the reaction BH2I* → BH2* + I* on Mo(111)
functional: optB88-vdW//rev-vdW-DF2
remark: the same calculation in rev-vdW-DF2 missed its lab check; no saddle was found on the path; a reactant or product has no intact minimum
energy of the highest point on the proposed path relative to the gas-phase reactant: -0.64 eV

reaction Ru(Me-amd)2(CO)2* → Ru(CH3NC(CH3)NCH2)(Me-amd)(CO)2* + H* on Ru/Si-terminated CsCl-type RuSi(110), Me-amd: N,N'-dimethylacetamidinate
functional: RPBE//rev-vdW-DF2
remark: no saddle, and the path may rise further
energy of the highest point on the proposed path relative to the gas-phase reactant: 0.90 eV

loss of one H atom from adsorbed SiH₂Cl₂ to the Ru(0001) surface, leaving SiHCl₂* and H*
functional: RPBE//rev-vdW-DF2
remark: it probably has a faster way to split; no saddle, as the path falls straight to the products; a reactant or product has no intact minimum
energy of the highest point on the proposed path relative to the gas-phase reactant: 0.48 eV

Co(CO)₄* → Co(CO)₃* + CO* on Co/Si-terminated CoSi(100)
functional: RPBE//rev-vdW-DF2
remark: it probably has a faster way to split; no saddle was found on the path; a reactant or product has no intact minimum
energy of the highest point on the proposed path relative to the gas-phase reactant: -1.41 eV

reaction Al(C2H5)2(Cp)* → Al(C2H5)(Cp)* + C2H5* on Al-terminated γ-TiAl(110)
functional: RPBE//rev-vdW-DF2
remark: no saddle was found on the path
energy of the highest point on the proposed path relative to the gas-phase reactant: 0.27 eV

reaction AlH2(Me-amd)* → AlH(Me-amd)* + H* on Al/Sc-terminated Al3Sc(111), Me-amd: N,N'-dimethylacetamidinate
functional: RPBE//rev-vdW-DF2
remark: no saddle, as the path falls straight to the products; the top lies below the separated reactants or products
energy of the highest point on the proposed path relative to the gas-phase reactant: -0.79 eV

loss of one H atom from adsorbed SiH₃F to the Rh(111) surface, leaving SiH₂F* and H*
functional: optB88-vdW//rev-vdW-DF2
remark: the same calculation in rev-vdW-DF2 missed its lab check; it probably has a faster way to split; no saddle was found on the path; a reactant or product has no intact minimum; further bonds break past the saddle
energy of the highest point on the proposed path relative to the gas-phase reactant: -0.19 eV

HF* + * → F* + H* on N/Ti-terminated TiN(100), with * a surface site
functional: r²SCAN+rVV10//rev-vdW-DF2
remark: the same calculation in rev-vdW-DF2 missed its lab check; no saddle, as the path falls straight to the products; a reactant or product has no intact minimum
energy of the highest point on the proposed path relative to the gas-phase reactant: -0.71 eV

the reaction I2* → 2 I* on W(110)
functional: r²SCAN+rVV10//rev-vdW-DF2
remark: the same calculation in rev-vdW-DF2 missed its lab check; no saddle, as the path falls straight to the products; a reactant or product has no intact minimum
energy of the highest point on the proposed path relative to the gas-phase reactant: -5.08 eV

reaction Si2H6* → 2 SiH3* on Si-terminated C54-TiSi2(111)
functional: RPBE//rev-vdW-DF2
remark: no saddle, as the path falls straight to the products
energy of the highest point on the proposed path relative to the gas-phase reactant: 0.79 eV

reaction O2* → 2 O* on Al-terminated RuAl(100) precovered with 16.7 O per nm², surface cell area 1.07 nm²
functional: r²SCAN+rVV10//rev-vdW-DF2
remark: the same calculation in rev-vdW-DF2 missed its lab check on clean surfaces' barriers; the layer has a lower arrangement that the search missed; the barrier may be too high, as the path starts above the reactants' lowest state; the surface itself rearranges; counts from the reactant's rearranged layer; the top may be too high, as its layer is in a higher form than the reactant's; any barrier to entering the layer is left out; no saddle was found on the path
energy of the highest point on the proposed path relative to the gas-phase reactant: -2.59 eV

bond cleavage in Br₂* to give 2 Br* at the tetragonal WSi₂(112) surface terminated by Si atoms
functional: r²SCAN+rVV10//rev-vdW-DF2
remark: the same calculation in rev-vdW-DF2 missed its lab check; no saddle, as the path falls straight to the products; a reactant or product has no intact minimum
energy of the highest point on the proposed path relative to the gas-phase reactant: -2.76 eV

reaction HCl* → Cl* + H* on N-terminated ε-TaN(10-11)
functional: r²SCAN+rVV10//rev-vdW-DF2
remark: the same calculation in rev-vdW-DF2 missed its lab check; no saddle, as the path falls straight to the products; a reactant or product has no intact minimum
energy of the highest point on the proposed path relative to the gas-phase reactant: -1.05 eV

reaction AlH3(N(CH3)3)* → AlH2(N(CH3)3)* + H* on Ir(111) precovered with 11.6 Al per nm², surface cell area 1.03 nm²
functional: r²SCAN+rVV10//rev-vdW-DF2
remark: the same calculation in rev-vdW-DF2 missed its lab check on clean surfaces' barriers; the surface itself rearranges; the search may have missed a lower arrangement of the layer; no saddle, as the path falls straight to the products
energy of the highest point on the proposed path relative to the gas-phase reactant: -1.67 eV

reaction CuCl* → Cu* + Cl* on Al-terminated θ-CuAl2(001) precovered with 4.1 CH3 per nm², surface cell area 1.46 nm²
functional: RPBE//rev-vdW-DF2
remark: the surface itself rearranges; no saddle, as the path falls straight to the products
energy of the highest point on the proposed path relative to the gas-phase reactant: -2.48 eV

reaction TaCp(CO)4* → TaCp(CO)3* + CO* on Si-terminated TaSi2(10-12)
functional: RPBE//rev-vdW-DF2
remark: no saddle, and the path may rise further
energy of the highest point on the proposed path relative to the gas-phase reactant: 1.46 eV

the reaction TiBr4* → TiBr3* + Br* on Al-terminated Al3Ti(110)
functional: rev-vdW-DF2
remark: this method missed its lab check; no saddle was found on the path
energy of the highest point on the proposed path relative to the gas-phase reactant: -2.02 eV

Co(CO)₃(NO)* dissociation into Co(CO)₂(NO)* and CO* on Co(0001)
functional: rev-vdW-DF2
remark: this method missed its lab check; it probably has a faster way to split; no saddle, as the path falls straight to the products
energy of the highest point on the proposed path relative to the gas-phase reactant: -2.69 eV

reaction Mo(CO)6* → Mo(CO)5* + CO* on Si-terminated tetragonal MoSi2(112) precovered with 15.7 Si per nm², surface cell area 1.65 nm²
functional: RPBE//rev-vdW-DF2
remark: the barrier may be far too high, as the path may not begin at the reactant's lowest pose; the surface itself rearranges; the layer rearranges into a lower form than its reference; the search may have missed a lower arrangement of the layer; the layer is metastable; the barrier may be far too high, as the top wasn't joined to the reactant; no saddle, as the path falls straight to the products
energy of the highest point on the proposed path relative to the gas-phase reactant: 0.48 eV

Al(CH₃)₃* dissociation to Al(CH₃)₂* and CH₃* on Al–Ni-terminated NiAl(110) with an adlayer of 12.8 Al atoms nm⁻², surface cell area 0.94 nm²
functional: optB88-vdW//rev-vdW-DF2
remark: the same calculation in rev-vdW-DF2 missed its lab check on clean surfaces' barriers; no saddle, as the path falls straight to the products; a reactant or product has no intact minimum
energy of the highest point on the proposed path relative to the gas-phase reactant: -1.09 eV

the reaction Zn(Me-amd)(C2H5)* → Zn(C2H5)* + Me-amd* on Cu(111), Me-amd: N,N'-dimethylacetamidinate
functional: rev-vdW-DF2
remark: this method missed its lab check; no saddle, as the path falls straight to the products; a reactant or product has no intact minimum
energy of the highest point on the proposed path relative to the gas-phase reactant: -1.86 eV

reaction O₂* → 2 O* on Al-terminated Al₃Ta(110)
functional: RPBE//rev-vdW-DF2
remark: it probably has a faster way to split; no saddle, as the path falls straight to the products; a reactant or product has no intact minimum
energy of the highest point on the proposed path relative to the gas-phase reactant: -2.29 eV

Al(C₂H₅)₃* → Al(C₂H₅)₂* + C₂H₅* on Al/Ir-terminated IrAl(110)
functional: r²SCAN+rVV10//rev-vdW-DF2
remark: the same calculation in rev-vdW-DF2 missed its lab check; it probably has a faster way to split; no saddle, as the path falls straight to the products
energy of the highest point on the proposed path relative to the gas-phase reactant: -2.34 eV

the reaction SiHCl3* → SiCl3* + H* on Co/Si-terminated CoSi2(110)
functional: RPBE//rev-vdW-DF2
remark: it probably has a faster way to split; no saddle was found on the path; the top lies below the separated reactants or products
energy of the highest point on the proposed path relative to the gas-phase reactant: 0.13 eV